Calculated properties

formula, space group, theory, remark, energy of mixing from CaSnZn2O4 and CaSnCd2O4 in the Pmm2 structure [meV/atom]
CaSnZnCdO4, Pm, LDA, doubtful: it includes the strain energy of another functional's geometry, -39.27